Computed values

* SnSbSe₂ (#11): MVS density of states N(E) averaged over approximately EF ± 0.2 eV 0.185 states/eV per atom
* Hf4VC2N3 (I4mm): HSE06 density of states N(E) averaged over approximately EF ± 0.2 eV 0.340 states/eV per atom
* Mg₃Pd₄Cd₂ (#164), in the Mg₃Pd₄In₂ lattice: MVS density of states N(E) averaged over approximately EF ± 0.2 eV 0.336 states/eV per atom
* FePdNi (Imm2): rMS-RPBEl density of states N(E) averaged over approximately EF ± 0.2 eV 0.615 states/eV per atom, average vF 4.300 10⁵ m/s, near-EF spin polarization -54.40 %, maximum local spin moment 3.065 μB
* AgLaPt₂Al₂ (#164): AM05 density of states N(E) averaged over approximately EF ± 0.2 eV 0.528 states/eV per atom
* Mn₂SnGe (#107): r2SCAN+SOC density of states N(E) averaged over approximately EF ± 0.2 eV 0.607 states/eV per atom, average vF 1.269 10⁵ m/s
* FeRh₇ (#139): LDA density of states N(E) averaged over approximately EF ± 0.2 eV 1.326 states/eV per atom, near-EF spin polarization 13.42 %, maximum local spin moment 2.672 μB
* MnCr (#129): r2SCAN density of states N(E) averaged over approximately EF ± 0.2 eV 1.131 states/eV per atom, average vF 2.746 10⁵ m/s
* SrMoCO₂ (#123): r2SCAN (remark: doubtful) density of states N(E) averaged over approximately EF ± 0.2 eV 0.405 states/eV per atom
* TaRuCoAl (#47): HSEsol density of states N(E) averaged over approximately EF ± 0.2 eV 0.291 states/eV per atom, near-EF spin polarization 83.66 %, maximum local spin moment 1.503 μB
* Sc₂Hf₃N₄ (#164): r2SCAN density of states N(E) averaged over approximately EF ± 0.2 eV 0.278 states/eV per atom
* CaYCu₂Sn₂ (#164): AM05 density of states N(E) averaged over approximately EF ± 0.2 eV 0.430 states/eV per atom
* BiRuO3 (Pm-3m): BEEF-vdW density of states N(E) averaged over approximately EF ± 0.2 eV 0.724 states/eV per atom, near-EF spin polarization -56.22 %, maximum local spin moment 0.837 μB
* Mo₂RhPt (#65), shear strain of +2.25% between the [100] and [010] directions: SCAN+rVV10 density of states N(E) averaged over approximately EF ± 0.2 eV 0.602 states/eV per atom, average vF 5.276 10⁵ m/s, E_strain 4.738 meV atom⁻¹, τ 4.718 GPa
* MgCdCo2Ni2In2 (P-4m2): r2SCAN density of states N(E) averaged over approximately EF ± 0.2 eV 0.502 states/eV per atom, near-EF spin polarization -24.11 %, maximum local spin moment 1.556 μB
* δ-Ni₅Ga₃: r2SCAN density of states N(E) averaged over approximately EF ± 0.2 eV 0.463 states/eV per atom
* BaMgSi (#194): PBEsol density of states N(E) averaged over approximately EF ± 0.2 eV 0.109 states/eV per atom, Hill shear modulus 26.71 GPa, Hill-averaged Young's modulus 64.43 GPa, second-order elastic constant C11 92.05 GPa, second-order elastic constant C12 23.10 GPa, second-order elastic constant C13 24.90 GPa
* HfV₆Mn₂ (#12): PBEsol density of states N(E) averaged over approximately EF ± 0.2 eV 1.066 states/eV per atom, Hill shear modulus 53.54 GPa, Hill-averaged Young's modulus 147.5 GPa, Hill-averaged Poisson ratio 0.378, speed of sound (longitudinal, polycrystalline) 5.705 km s⁻¹, speed of sound (shear waves, polycrystal) 2.529 km s⁻¹
* Ta3MoN2 (P3m1), +3% biaxial strain in the (0001) plane: WC density of states N(E) averaged over approximately EF ± 0.2 eV 0.502 states/eV per atom
* HfTi₅C₄ (#156), at a pressure of 8 GPa: OFR2 density of states N(E) averaged over approximately EF ± 0.2 eV 0.327 states/eV per atom
* rhombohedral As, at a pressure of 1 GPa: TM density of states N(E) averaged over approximately EF ± 0.2 eV 0.078 states/eV per atom
* FePtGa₂ (#123): r2SCAN (remark: doubtful: it relaxed to a cell whose proportions differ from the given one's by over 8%) density of states N(E) averaged over approximately EF ± 0.2 eV 0.417 states/eV per atom, average vF 5.343 10⁵ m/s, near-EF spin polarization -4.23 %, maximum local spin moment 2.441 μB
* FeCoSe (#164): LDA (VWN) density of states N(E) averaged over approximately EF ± 0.2 eV 0.970 states/eV per atom, near-EF spin polarization -20.01 %, maximum local spin moment 2.442 μB
* Ti₂Cr (#139), -1.5% biaxial strain parallel to (001): HSE06 density of states N(E) averaged over approximately EF ± 0.2 eV 0.868 states/eV per atom, average vF 4.334 10⁵ m/s
* V₂GaC MAX phase, +2.4% biaxial strain parallel to (101̄0), zero out-of-plane strain: HSEsol density of states N(E) averaged over approximately EF ± 0.2 eV 0.418 states/eV per atom, E_strain 19.79 meV atom⁻¹, mean in-plane stress (negative in compression) 10.92 GPa
* Ca2CoWO6 (Fm-3m): PBEsol (remark: doubtful: the cell isn't fully relaxed) density of states N(E) averaged over approximately EF ± 0.2 eV 0.221 states/eV per atom, near-EF spin polarization 64.81 %, maximum local spin moment 0.969 μB
* NaCu₂LaAs₂ (#164): TM density of states N(E) averaged over approximately EF ± 0.2 eV 0.121 states/eV per atom
* dhcp Al (P63/mmc), +2.25% biaxial strain in the (0001) plane, other dimensions held: LDA density of states N(E) averaged over approximately EF ± 0.2 eV 0.404 states/eV per atom, average vF 12.96 10⁵ m/s, E_strain 9.854 meV atom⁻¹, mean in-plane stress (negative in compression) 3.953 GPa
* CaInSn (#194): SG4 density of states N(E) averaged over approximately EF ± 0.2 eV 0.365 states/eV per atom
* BaAuP (#187), +1.5% uniaxial deformation along [0001]: PBEsol density of states N(E) averaged over approximately EF ± 0.2 eV 0.199 states/eV per atom, E_strain 1.424 meV atom⁻¹, stress along the uniaxial loading direction (positive for tension) 1.104 GPa
* IrCu₇ (#187): PBEsol density of states N(E) averaged over approximately EF ± 0.2 eV 0.438 states/eV per atom
* Mg5Zr3 (I4/mmm), -4.5% biaxial strain in the (001) plane: WC density of states N(E) averaged over approximately EF ± 0.2 eV 0.867 states/eV per atom